compound & case & theory & remark & result \\
\hline
OH-terminated α-cristobalite SiO2(101) with 4.9 single Si-OH groups per nm² & band of the O-H stretch of hydrogen-bonded OH bonded to Si (the higher in wavenumber of 2 such; one mode per cell) at the reacting site after the step O-H* + SiMe3(NEt2) → O-SiMe2(NEt2)* + CH4, 1.6 nm² cell & r2SCAN+rVV10 & the product may have lower forms & bond length averaged over the stretching bonds 0.975 angstrom; longitudinal Cartesian force constant between the bonded atoms 44.2 eV/Å²; H···O hydrogen-bond length 2.07 angstrom \\
β-Si3N4(0001) with 6.0 NH2 and 6.0 NH per nm² & band of the Si-Cl stretch of Cl bonded to Si (one mode per cell) at the reacting site after the step N-H* + SiMe3Cl → N-SiMe2Cl* + CH4, 1.5 nm² cell & r2SCAN+rVV10 & the product may have lower forms & bond length averaged over the stretching bonds 2.104 angstrom; longitudinal Cartesian force constant between the bonded atoms 10.1 eV/Å² \\
p(2×2)-O on Ru(0001) at a quarter monolayer in hcp hollows & band of the symmetric C-H stretch of CH3 bonded to O (one mode per cell) at the reacting site after the step MeOH → OMe* + H* (MeOH dissociates at a bond to H), 1.0 nm² cell & DFT-PBEsol & the product may have lower forms & bond length averaged over the stretching bonds 1.103 angstrom \\
hydroxylated m-HfO2(-111) with 2.3 terminal and 2.3 bridging OH groups per nm² & band of the Hf-Cl stretch of Cl bonded to Hf (2 modes per cell) at the reacting site after the step O-HfCl3* + H2O → O-HfCl2(OH)* + HCl (earlier: HfCl4 binds at O-H and loses Cl as HCl), 1.3 nm² cell & r2SCAN+rVV10 & the product may have lower forms & bond length averaged over the stretching bonds 2.353 angstrom; longitudinal Cartesian force constant between the bonded atoms 12.7 eV/Å² \\
silicon (100)-(2×1) surface with one NH2 group and one hydrogen atom per dimer and the groups lined up on one side of the row & band of the symmetric Si-C stretch of CH3 bonded to Si (one mode per cell) at the reacting site after the step N-H* + SiMe3(NMe2) → N-SiMe3* + HNMe2, 1.2 nm² cell & r2SCAN+rVV10 & the product may have lower forms & bond length averaged over the stretching bonds 1.872 angstrom; longitudinal Cartesian force constant between the bonded atoms 14.5 eV/Å²; relative contribution of the named vibration to the band 62 % \\